Crystal & Space group & System & Functional & Remark & Result \\
\hline
LaPt5Ge2 & I4/mmm & (001) surface & r²SCAN & - & work function 4.97 eV \\
SrHf(AsO4)2 & C2/m & - & HSE & - & calculated band gap 5.87 eV \\
BaSrTa2O7 & Immm & V_O^{0} defect, O-rich & r²SCAN & - & defect formation energy 5.75 eV \\
V3Cr2 & I4/mmm & - & r²SCAN & - & bulk modulus 159 GPa \\
Mn7GeN2 & P4/mmm & (001) face & RPBE & on the Mn2N side of (001), next to Mn & barrier to splitting gaseous H2 in RPBE 0.493 eV; transition-state energy for splitting H2 in RPBE 0.49 eV; energy of H2's fragments side by side in RPBE -0.11 eV \\
Sc2Ni4Ga3 & Cmce & - & r²SCAN & - & elongation of the equilibrium shape 1.04; flatness of the equilibrium shape 1.056; share of the equilibrium shape on its main form of face 22 %; mean surface energy of the equilibrium shape 1.61 J/m²; formation energy of a 5 nm particle -0.385 eV per atom; sphericity of the equilibrium shape 0.97 \\
Cd2PbAs4 & Pnma & (102) surface & r²SCAN & - & surface energy 0.43 J/m² \\
Co8Zn4Ga3Ge & C2/m & - & r²SCAN & - & volume 11.7 Å³ per atom \\
Co5Pt2 & C2/m & (112) face & r²SCAN & - & work function 5.07 eV \\
Tl2HgSiSe4 & I-42m & - & r2SCAN+rVV10 & - & net moment 0.00 μB per atom \\
Cd2Ge2As3P & C2 & - & r2SCAN+rVV10 & - & volume 24.2 Å³ per atom \\
Na3In2Sb3 & P21/m & no spin & r2SCAN+rVV10 & - & calculated least direct gap 0.06 eV \\
AlTi2O5 & Cmcm & - & r²SCAN & - & volume 10.8 Å³ per atom \\
SrYF5 & C2/c & - & r²SCAN & - & energy of formation -4.39 eV per atom \\
rutile (TiO2) & - & (100) face & r²SCAN & - & adsorption energy of whole H2 in r2SCAN -0.10 eV \\
GdRhZn & Pnma & - & r2SCAN+rVV10 & - & surface energy of the lowest termination of the easiest face 1.39 J/m² \\